First-principles data

Q: What does PBE0@PBE give for PbSnS4 (#82)?
A: The calculated smallest direct gap is 2.379 eV.

Q: What does rev-vdW-DF2 give for h-BN (P63/mmc) (-1.2% biaxial strain in the (0001) plane)?
A: The mean electron mass is 0.52 electron masses.